Compound; Space group; Case; Functional; Result
hexagonal LaNiZn; #189; -; r2SCAN; mean atomic volume 19.7 Å3/atom
monoclinic ordered In0.5GaAl0.5O3; #15; S in an interstitial position (S_i); the study of a defect (r2SCAN, against HSE06's band edges); "defect formation enthalpy at mid-gap E_F under the growth conditions most favourable to the defect 4.25 eV; interstitial formation energy at mid-gap (elemental reference) 4.11 eV"
hexagonal WRu7; #187; -; r2SCAN; calculated electronic band gap 0.00 eV
Nb3Cr3N; Fd-3m; (331) surface; r2SCAN; surface energy γ 2.60 J/m^2